Computed values

When adsorbed SiH<sub>2</sub>I on Mo(321) is calculated with rev-vdW-DF2 (remark: this method missed its lab check; some starts fell apart, so it may be short-lived), the formation energy (against SiH4(g), HI(g) and H2(g)) is -2.78 eV.
We ran optB88-vdW on rev-vdW-DF2 geometries on an ordered monolayer of the sulfonic acid C8H18O3S (R-SO3H → RSO3* + H*, R = octyl, H* on a surface anion) on clean α-Al<sub>2</sub>O<sub>3</sub>(0001) surface (5.11 molecules per nm², 1 per cell) (remark: not checked against measurements) and found that its reaction energy per molecule (from the uncoated surface and the gas, negative if favourable) is -3.43 eV.
We ran r²SCAN+rVV10 on a polar o-phase (Pca21) ZrO<sub>2</sub> (010) film with 6 layers of metal ions and vacuum on both sides (polar axis c, with 2 H2O taken up on each face per 27 Å² cell) (remark: not checked against measurements; sensitive to the arrangement of H; the k-mesh can miss a band edge) and found that its ionisation energy (mean of both faces) is 7.26 eV, its electron affinity (mean of both faces) is 2.75 eV and its calculated band gap (counting any surface states) is 4.5 eV.
When a 4-atom W cluster on monolayer MoS2 (lowest form found, unreacted with the surface) is calculated with PBEsol (remark: the same calculation in r2SCAN+rVV10 missed its lab check; rests on an intact structure that is metastable against reacting with the surface), the binding energy per atom against isolated adatoms (positive if bound) is 3.04 eV, the energy to detach one atom as an isolated adatom is 5.32 eV, the energy per atom relative to the bulk metal is 3.55 eV and the binding energy per atom against free atoms (positive if bound) is 5.59 eV.
We ran r²SCAN + transition-state theory with r²SCAN vibrations on Ni_ad on Al/Ni-terminated NiAl(110) (CsCl prototype) (ideal cut) (remark: this method missed its lab check on pure metals' adatoms; uses lower magnetic states in which it wasn't relaxed) and found that its log10 of the defect's own diffusion coefficient in cm²/s at 300 °C (across [001]) is -5.7, its log10 of the surface mass-transport diffusivity δD in cm³/s at 100 °C (across [001], stoichiometric crystal) is -35.9, its log10 of the surface mass-transport diffusivity δD in cm³/s at 300 °C (across [001], stoichiometric crystal) is -26.9 and its log10 of the surface mass-transport diffusivity δD in cm³/s at 400 °C (across [001], stoichiometric crystal) is -24.4.
When the band of the bend of OH bonded to Mo and Si (one mode per cell) at the reacting site after the step Mo(CO)6 → Mo(CO)5* + CO on hydroxylated α-cristobalite SiO<sub>2</sub>(101) (single silanols, 4.9 OH/nm²) (1.6 nm² cell) is calculated with PBEsol (remark: not checked against measurements; the product may have lower forms), the infrared intensity (per cell, field normal to the surface) is 43 km/mol.
We ran r²SCAN+rVV10 with PBEsol's Born charges and ε∞ on a SrTiO<sub>3</sub>–BaZrO<sub>3</sub> perovskite superlattice with (110) orientation (3 and 1 cation planes in turn, stress-free, space group Pmc21, pseudocubic axes a ≤ b, single domain at 0 K and fixed strain) (remark: this method missed its lab check; the cell is polar, so this may be a frozen ferroelectric's response; omits the quantum motion that keeps real SrTiO3 non-polar) and found that its permittivity between fields of ±1 MV/cm (normal to the layers) is 91.6, its polarization induced by 1 MV/cm (normal to the layers) is 8.02 μC/cm² and its energy density stored at 1 MV/cm (normal to the layers) is 3.95 J/cm³.
We ran rev-vdW-DF2//r²SCAN+rVV10 on the reaction Zn* + F* + HBr(g) → ZnBr* + HF(g) at a top Zn atom (originally bonded to 5 F) on (110) facet of ZnF<sub>2</sub> (1.65 nm² cell) (remark: not checked against measurements) and found that its reaction energy of the ligand's uptake is -0.44 eV.
When a two-atom system of uncharged Ga and Ag in free space (lowest electronic state found, relative to the separate atoms) is calculated with scalar-relativistic PBE0 (remark: not checked against measurements), the interaction energy (0.7 Å apart) is 665.7 eV, the interaction energy (0.8 Å apart) is 408.3 eV, the interaction energy (0.9 Å apart) is 257.6 eV, the interaction energy (1 Å apart) is 164.3 eV, the interaction energy (1.1 Å apart) is 103.5 eV and the interaction energy (1.2 Å apart) is 64.60 eV.
We ran RPBE on a single Mo atom adsorbed on V(110) (remark: the same calculation in r2SCAN+rVV10 missed its lab check on barriers; the slab's magnetism may be an artefact) and found that its hopping diffusion barrier in the easiest direction is 0.238 eV.
When a Hf atom (in C2H6HfN; bonded to N, and to 4 O of the surface) of the adsorbed product of the step O-H* + (O)2Hf(NMe2)2* → (O)3Hf(NMe2)* + HNMe2 (earlier: Hf(NMe2)4 binds at O-H and loses NMe2 as HNMe2, then the grafted group loses NMe2 as HNMe2 to another O-H) on hydroxylated (-111) face of monoclinic-phase HfO<sub>2</sub> bearing 2.3 terminal and 2.3 bridging OH groups per square nanometer (coverage 0.76 per nm²) is calculated with PBEsol ΔSCF on r²SCAN+rVV10 geometries (remark: not checked against measurements; the product may have lower forms; less sure for a transition metal in a compound), the core-level Hf 4f7/2 binding-energy shift (relative to Hf bonded to 4 N in gaseous Hf(NMe2)4) is 0.03 eV.
We ran HSE06 on O on N's site in wurtzite AlN (P63mc) (charge 0, spin 1/2, about Cs symmetry, nucleus: Al with 4 N at 1.89 to 1.92 Å, 2.95 Å from the atom with the most spin) (remark: this charge is never the stable one; the isotropic part lacks core polarization) and found that its isotropic ²⁷Al hyperfine coupling a is -9.92 MHz and its axial ²⁷Al hyperfine coupling b (A∥ = a + 2b) is 3.09 MHz.
When erbium substituting for cadmium in cubic cadmium sulphide (F-43m) (with the pure elements as reservoirs) is calculated with HSE06 (remark: the guest's 4f shell is frozen; not checked against measurements), the formation energy with Fermi level in mid gap is -3.38 eV, the most stable charge with Fermi level in mid gap is 1 e and the formation energy with Fermi level at valence band top (charge +1) is -4.43 eV.
When an O atom (bonded to 4 In at 2.06 to 2.51 Å) in a-In–Ga–Zn–O with cation ratio In:Ga:Zn = 3:1:1 (defect-free, quenched sample 3) is calculated with r²SCAN with semicore states (remark: such values missed their lab check; a learned potential made the glass), the quadrupole coupling C_Q of ¹⁷O is 2.68 MHz.
We ran r²SCAN+rVV10 on one ruthenium atom on an unsupported 1T-PtSe<sub>2</sub> monolayer with two selenium vacancies, one on each side, at the closest possible distance (remark: not checked against measurements; leaving the opening costs more) and found that its barrier to pass through the sheet from where it lands is 1.29 eV.
We ran harmonic transition-state theory on r²SCAN+rVV10//rev-vdW-DF2 on decomposition of adsorbed CH<sub>3</sub>N(CH)NH<sub>2</sub> to adsorbed CH<sub>3</sub>NCH and adsorbed NH<sub>2</sub> on the Ru(0001) surface (remark: the same calculation in rev-vdW-DF2 missed its lab check on barriers) and found that its log10 of the forward rate constant in s⁻¹ (200 °C) is 10.7, its log10 of the forward rate constant in s⁻¹ (300 °C) is 11.2, its log10 of the forward rate constant in s⁻¹ (400 °C) is 11.6 and its log10 of the backward rate constant in s⁻¹ (300 °C, per site at unit coverages) is -5.5.
When an O vacancy with added N near the interface of orthorhombic Hf0.5Zr0.5O2(100) on amorphous SiO2 (0.3 Å into the orthorhombic Hf0.5Zr0.5O2 from interface 1) is calculated with HISS (remark: one site in one model; the passivant doesn't stay bonded at the defect; includes a wider rearrangement of the stack; not checked against measurements), the binding energy (positive if bound) relative to a free N atom (Fermi level at the VBM of orthorhombic Hf0.5Zr0.5O2) is 6.46 eV.
When (Mg, Si)-codoped w-AlN with Mg on 16.7% and Si on 16.7% of cation sites ((0001) film at +2% biaxial strain, one quasi-random Al32Mg8Si8N48 cell) is calculated with r²SCAN+rVV10, the effective coordination number of Al is 3.9, the mean bond length of Al is 1.901 Å, the effective coordination number of Mg is 3.9, the mean bond length of Mg is 2.054 Å, the effective coordination number of Si is 3.9 and the mean bond length of Si is 1.781 Å.
When an isolated pair of neutral C and Pd atoms (lowest electronic state found) is calculated with scalar-relativistic r²SCAN, the highest occupied orbital energy (1 Å apart) is -4.34 eV, the highest occupied orbital energy (1.1 Å apart) is -4.54 eV, the highest occupied orbital energy (1.2 Å apart) is -4.73 eV, the highest occupied orbital energy (1.3 Å apart) is -4.89 eV, the highest occupied orbital energy (1.4 Å apart) is -4.99 eV and the highest occupied orbital energy (1.5 Å apart) is -5.05 eV.
When a surface O atom (bonded to H and Ga, and to Al of the adsorbate; donating an H bond to O; 0.1 Å above the adsorbate-free surface's top heavy atom) beside intact adsorbed AlMe3 on amorphous InGaZnO<sub>4</sub> with 6.9 OH groups/nm² (coverage 0.86 per nm²) is calculated with PBEsol ΔSCF on r²SCAN+rVV10 geometries (remark: its lab check passed, but had no case like this; one small patch, and a learned potential made the glass; the surface is metastable, as it has a lower form; at best metastable, as a reacted form is lower), the core-level O 1s binding energy (from the vacuum level of the adsorbate-free surface, calibrated to one measured line) is 537.11 eV and the core-level O 1s binding-energy shift (relative to the substrate's own line) is 2.46 eV.
We ran r²SCAN+rVV10//rev-vdW-DF2 on Al(C<sub>2</sub>H<sub>5</sub>)Cl/Al<sub>3</sub>Sc(111) with mixed Al/Sc termination (remark: the same calculation in rev-vdW-DF2 missed its lab check) and found that its formation energy (against Al(s), CH4(g), HCl(g) and H2(g)) is -0.95 eV.
When a V_Si defect in the near-interface region of SiO<sub>2</sub>-on-Si<sub>0.75</sub>Ge<sub>0.25</sub>(001) with Si<sub>0.75</sub>Ge<sub>0.25</sub> pseudomorphically strained to Si (0.6 Å into the Si0.75Ge0.25 from interface 2, at a site bonded to 2 O + 2 Si) is calculated with HSE06 (remark: one site in one model; shallow levels aren't counted; includes a wider rearrangement of the stack), the stable charge across the gap of Si0.75Ge0.25 is 0.00 e.
When the gas-phase dissociation Ta(NEt)Cl3⁺ → Ta(NEt)Cl2 + Cl⁺ is calculated with ωB97M-V//ωB97X-D3(BJ) (remark: not checked against measurements), the dissociation energy at 0 K is 8.66 eV.
When N on O's site next to interstitial H in wurtzite ZnO (P63mc) (charge 0) is calculated with r2SCAN (remark: such values missed their lab check, which had only other elements), the initial-state Zn 2p binding-energy shift from the perfect crystal (mean over 3 atoms 2.0 Å from the defect's centre) is 0.13 eV, the initial-state Zn 2p binding-energy shift from the perfect crystal (one atom 2.5 Å from the defect's centre) is 0.25 eV and the initial-state Zn 2p binding-energy shift from the perfect crystal (mean over 3 atoms 3.2 Å from the defect's centre) is 0.03 eV.
When gaseous SFBr (name: bromofluorosulfur) is calculated with r²SCAN-D4//ωB97X-D3(BJ), the adiabatic ionization energy is 9.25 eV.
When an O atom (bonded to 2 In and 2 Zn; 2.79 Å from the defect) at an O vacancy holding one H (charge +1; as H on metal; the missing O was bonded to 1 In, 1 Ga and 2 Zn; nearest metals Zn at 1.8 Å, Zn at 2.1 Å, In at 2.5 Å, Ga at 2.9 Å and Zn at 3.4 Å) in a-In–Ga–Zn–O with cation ratio In:Ga:Zn = 4:2:3 is calculated with r2SCAN (remark: such values missed their lab check; a learned potential made the glass), the quadrupole coupling C_Q of ¹⁷O is 3.13 MHz and the field-gradient asymmetry η is 0.80.
When the reaction Si-CH3 + NH3 → Si-NH2 + CH4 of one molecule with one Si-CH3 bond in hydrogenated amorphous silicon carbonitride (a-SiCN:H, 39 at.% H, Si<sub>36</sub>N<sub>22</sub>C<sub>28</sub>H<sub>54</sub> cell) (at the bond with the lowest transition state found) is calculated with PBE0-D3(BJ) on r²SCAN+rVV10 geometries (remark: barely checked against measurements; the glass is a bond-switching model; probably about 0.2 eV too low, to judge by coupled cluster on molecules), the activation barrier (from the molecule's lowest state beside the bond) is 1.88 eV.
We ran r²SCAN+rVV10 on rutile-structured TiO<sub>2</sub> ((101) film clamped to the lattice of RhO2, space group P21/c) (remark: not checked against measurements) and found that its mean bond length of Ti is 1.946 Å, its shortest bond of Ti is 1.937 Å, its effective coordination number of Ti is 6, its largest displacement of Ti from its ideal site is 0.00 Å and its largest displacement of O from its ideal site is 0.05 Å.
When Mo_i in a-Si:H ([H] = 10 at.%) (charge +2, Fermi level at mid-gap, mean over cells' lowest sites) is calculated with PBEsol on r²SCAN geometries (remark: not checked against measurements; a learned potential made the glass; charge or spin leaves the guest in some cells; the glass settled further in some cells; this method may prefer other sites), the solution energy (against bulk Mo) is 0.64 eV and the solution energy (against a free Mo atom) is -6.47 eV.
When adsorbed SiF(CH<sub>3</sub>)<sub>3</sub> on Ir(111) is calculated with optB88-vdW//rev-vdW-DF2 (remark: the same calculation in rev-vdW-DF2 missed its lab check on binding energies), the harmonic free energy of adsorption at 10 Pa (200 °C) is 0.56 eV, the harmonic free energy of adsorption at 10 Pa (300 °C) is 0.78 eV and the harmonic free energy of adsorption at 10 Pa (400 °C) is 1.00 eV.
When the gas-phase ion-pair dissociation e⁻ + RuOF → RuF⁺ + O⁻ + e⁻ is calculated with CCSD(T)//ωB97X-D3(BJ) (remark: not checked against measurements; some of this molecule's thresholds have a large triples correction; a ground state's spin is unsure), the thermochemical threshold energy at 0 K is 12.16 eV.
We ran r²SCAN with semicore states on an O atom (bonded to 3 Ga at 1.83 to 1.89 Å) in amorphous gallium zinc oxide with an atomic Ga:Zn ratio of 5:1 (defect-free, quenched sample 1) (remark: such values missed their lab check; a learned potential made the glass) and found that its quadrupole coupling C_Q of ¹⁷O is 4.73 MHz.